adsorbate-free Cu (111) facet, F atom (bonded to Nb; F-Nb 1.89 Å; one of 4 alike) of intact adsorbed NbF5, coverage = 1.14/nm2
functional: RPBE ΔSCF on r2SCAN+rVV10 geometries
remark: not checked against measurements
ΔEB(F 1s) + Φ(adsorbate-free surface), relative to the average over 5 F bonded to Nb in gaseous NbF5: -3.56 eV

bare wz-ZnO(10-10) surface, reaction SiH3* → SiH2* + H* (further dissociation; following SiH3(NiPr2) → SiH3* + NiPr2*; the grafted Si is bonded to one O of the surface), 1.34 nm² slab cell
functional: transition-state theory on r2SCAN+rVV10
remark: not checked against measurements
log10 of the rate constant in s⁻¹ at 100 °C: 8.0
log10 of the rate constant in s⁻¹ at 200 °C: 8.8
log10 of the rate constant in s⁻¹ at 300 °C: 9.4
log10 of the rate constant in s⁻¹ at 400 °C: 9.7

MgO, Ga substitutional on Mg adjacent to a Li substitutional on Mg, charge -1, spin 1/2, about C2v symmetry, nucleus: O with 5 Mg at 2.05 to 2.12 Å and 1 Ga at 2.18 Å, 2.18 Å from the atom with the most spin, mean of 2 alike
functional: r2SCAN on HSE06 geometries
remark: this charge is never the stable one
¹⁷O NQCC: -1.17 MHz
integrated spin magnetization in the atom's Voronoi volume: 0.074 electrons

γ-InSe, Fe interstitial
functional: DD-RSH-CAM
remark: a lower state may be missing; a charge may not be stable; this method missed its lab check on levels
no-phonon line energy for hole trapping by the defect in charge state +1: 1.20 eV
dFC (hole capture, initial charge state +1): 0.18 eV
average phonon energy for hole capture in charge state +1: 17 meV
lower bound on the electron–phonon coupling strength (Huang–Rhys S) for hole capture at defect charge +1: 10.5
classical barrier for nonradiative hole capture in charge state +1: 1.47 eV
luminescence peak if a centre of charge +1 captures a hole radiatively: 1.02 eV

amorphous In-Ga oxide (In:Ga = 2:1), In atom (with a share of the trapped electrons; neighbours O at 2.17, 2.19, 2.24 and 2.30 Å; nearest metal In at 2.86 Å; 5.88 Å from the defect) at interstitial H (charge -1; as a hydroxyl; nearest metals In at 2.6 Å, In at 2.6 Å, In at 2.8 Å, In at 2.9 Å and In at 3.3 Å)
functional: r2SCAN
remark: a learned potential made the glass; metals trap two of the electrons, and in HSE06 such forms are almost never as stable as charge +1
s-electron gain inside the atomic sphere vs. the same atom with no defect: 0.10

elementary step SiH4* → SiH3* + H* on the Ni/Si-terminated NiSi(111) surface precovered by 1.9 Me-amd nm⁻², 1.54 nm² cell, Me-amd: N,N'-dimethylacetamidinate
functional: harmonic transition-state theory on rev-vdW-DF2
remark: this method missed its lab check on clean surfaces' barriers; the layer rearranges into a higher form than its reference, and a lower one may exist; the search may have missed a lower arrangement of the layer
log10 of the reverse rate constant in s⁻¹ at 300 °C, per site at unit coverages: 1.3

m-O2Zr, O self-interstitial, μ_tot(q = +2) = 0 μB, μ_tot(q = +1) = 1 μB
functional: r2SCAN
remark: one charge is never the lowest (negative U)
generalised configuration coordinate offset ΔQ between the +2 and +1 charge states: 4.01 amu^½ Å
largest single-atom relaxation between charge states +2 and +1: 0.52 Å

amorphous In-Zn oxide (In:Zn = 1:5), O atom (bonded to 3 Zn; 3.19 Å from the defect) at an O vacancy with one H 2.2 Å away (charge -1; as H on metal; the missing O was bonded to 4 Zn; the metals nearest to the vacant site are Zn at 1.6 Å, Zn at 1.6 Å, Zn at 1.9 Å, Zn at 2.3 Å and Zn at 3.4 Å)
functional: r2SCAN
remark: such values missed their lab check; a learned potential made the glass; it may ionize in a larger cell; metals trap two of the electrons, and in HSE06 such forms are almost never as stable as charge +1
¹⁷O quadrupolar coupling constant C_Q: 4.78 MHz
EFG tensor asymmetry: 0.48

Co_Pd point defect in a free-standing Cairo-pentagonal PdS2 monolayer
functional: r2SCAN+rVV10
remark: such values missed their lab check
trap level Et − Ev (-/0): 1.84 eV
trap depth Ec − Et (-/0): -0.40 eV
position of the 0/-1 defect transition level relative to E_vac: -3.92 eV

amorphous GeSe, reaction Ge-Se + H2O → Ge-OH + H-Se of one molecule with one Ge-Se bond, at one 2.52 Å bond picked for a low transition state, with the attacked Ge bonded to 3 Se, and the leaving Se to 2 Ge at an angle of 89° to the bond
functional: r2SCAN+rVV10
remark: this method missed its lab check on reaction energies; a learned potential made the glass; the attacked bond doesn't fully break
E(product) − E(empty glass) − E(free molecule): 0.27 eV

β-Si3N4 [P63/m], Hf on Si's site next to a vacancy of N, on the N site with 3 Si neighbours at a mean 1.73 Å, net spin 1 μB at charge +2 and 0 μB at charge +1
functional: r2SCAN
remark: one charge is never the lowest (negative U); one charge would lose its carrier to a band; from an extrapolated curve; such values missed their lab check
E(q = +2, Req of q = +1) − E(q = +2, Req of q = +2): 1.08 eV

dissociation of adsorbed CH3CH2OH into CH3CHOH* and H* on Ru(0001) carrying 0.6 p-cymene per nm², 1.59 nm² cell, cymene: p-cymene
functional: rev-vdW-DF2
remark: this method missed its lab check on clean surfaces' barriers; the clean surface's cell may differ in width
difference in gas-referenced transition-state energy between the covered and clean surfaces (covered − clean): 0.10 eV